Simulation summary

SiGe (F-43m) with P on 6.25% of the Ge sites (1.5×10²¹ cm⁻³) (ordered alloy, periodic array of neutral dopants, at the undoped r2SCAN lattice, no spin-orbit coupling) was studied in TASK on r2SCAN geometries (remark: not checked against measurements), where its relative band velocity at E$_{F}$ (doped/undoped, with the dopant-array band-folding correction) equals 0.98, its Bloch spectral weight of the unfolded band at the Fermi level E$_{F}$ equals 94 %, its phosphorus admixture in the band at the Fermi energy equals 6.9 % and its Fermi-surface band character from the original atom on the dopant site, before substitution equals 3.2 %.